Simulation summary

interstitial oxygen in the subsurface region of stepped Rh(211), O: 1.4 at./nm², strongest-binding site 2.15–4.3 Å deep
functional: RPBE on rescaled rev-vdW-DF2 geometries
remark: the same calculation in rev-vdW-DF2 missed its lab check on pure metals
E_abs (O reference: H₂O(g) − H₂(g), exothermic if < 0): 3.66 eV
ΔE vs. O(ads): 3.40 eV